First-principles data

amorphous HfO2 with a surface OH density of 6.7 nm⁻², Hf atom (in C12H33HfN4; bonded to 4 N, and to 2 O of the surface) of reacted Hf(NEtMe)4 (turned into C12H33HfN4 (with H from the slab, on O)), surface concentration Γ = 0.42 nm⁻² by HSE06 ΔSCF on r²SCAN+rVV10 geometries (remark: its lab check passed, but had no case like this; one small patch, and a learned potential made the glass; its calibration, in a metal, may not carry over; other products may be lower; less sure for a transition metal in a compound) -> Hf 4f7/2 binding energy (referenced to the vacuum level of the adsorbate-free surface, calibrated to one measured line) 19.72 eV